Computed values

Calculations on monoclinic ordered Sc₄Se₁.₅S₁.₅ (space group C2/m) with PBEsol yield a density of states within about 0.4 eV of the Fermi level of 0.537 states/eV per atom and an energy of mixing from Sc4S3 and Sc4Se3 in the Cmmm structure of 13.23 meV/atom. Calculations on monoclinic MgCd₂Sn₂Se₅ (space group Cm) with PBEsol (remark: doubtful: it relaxed to a cell whose proportions differ from the given one's by over 8%) yield a density of states within about 0.4 eV of the Fermi level of 0.080 states/eV per atom. Calculations on rhombohedral SnZnGe₂O₆ (space group R3) with r²SCAN-L yield a density of states within about 0.4 eV of the Fermi level of 0.123 states/eV per atom. With optB86b-vdW, we obtain for triclinic RuPtNi₂Si₈ (space group P1̄) a density of states within about 0.4 eV of the Fermi level of 0.261 states/eV per atom. Calculations on a neutral vacancy on the Sb sublattice (site 3 of 4) in tetragonal La₄Ni₃Sb₈ (space group P4̄m2) (30-atom cell) with PBEsol yield a density of states within about 0.4 eV of the Fermi level of 0.689 states/eV per atom. Calculations on rhombohedral Ir₃InB (space group R3̄m) with GAM yield a density of states within about 0.4 eV of the Fermi level of 0.429 states/eV per atom. With r²SCAN+rVV10, we obtain for orthorhombic Ir₃CoSi₂ (space group Pmc2₁) a density of states within about 0.4 eV of the Fermi level of 0.510 states/eV per atom, a spin polarisation near the Fermi level of -3.28 % and a largest spin moment on one atom of 1.533 μB. Calculations on an Ag dopant on a Sn site in hexagonal Ti₃Sn (25% Ag) with r²SCAN+D3(BJ) (remark: doubtful: the average over energy may be far from the value at the Fermi level itself, and can even change the other way) yield a density of states within about 0.4 eV of the Fermi level of 1.058 states/eV per atom. With r²SCAN+D3(BJ)+SOC, we obtain for D022 TaPd3 (space group I4/mmm) a density of states within about 0.4 eV of the Fermi level of 0.363 states/eV per atom. With MGGAC, we obtain for an O dopant on a S site in WC-type HfS (1 in 18) a density of states within about 0.4 eV of the Fermi level of 0.082 states/eV per atom. With r²SCAN, we obtain for a neutral Y-on-Sc antisite in YScB4 (space group P6/mmm) (24-atom cell) a density of states within about 0.4 eV of the Fermi level of 0.286 states/eV per atom. With HSE06+D3(BJ), we obtain for a neutral P vacancy in HgP2 (space group P-3m1) (27-atom cell) a density of states within about 0.4 eV of the Fermi level of 0.149 states/eV per atom.